orthorhombic K3Zn3As2P (302) (space group Cmcm, #63) / r²SCAN / IP 3.74 eV
Sr3CaZrO6 (space group R-3c), (11-20) surface / r²SCAN / IP 4.02 eV
B1 magnesium telluride (100) / r²SCAN / IP 5.17 eV
trigonal Tl2Cu3SnO6 (0001) (space group P-3m1, #164) / r2SCAN+U+rVV10 / IP 5.02 eV
monoclinic InSe2 (001) (space group C2/m, #12) / r2SCAN+rVV10 / IP 5.90 eV
rhombohedral LiAlC (0001) (space group R-3m, #166) / r2SCAN+rVV10 / IP 2.45 eV
tetragonal silver bifluoride (AgHF2) (space group I4/mcm, #140), (100) surface / r²SCAN / IP 7.12 eV
rhombohedral lanthanum scandate (LaScO3) (space group R3c, #161), (11-20) surface / r²SCAN / IP 5.96 eV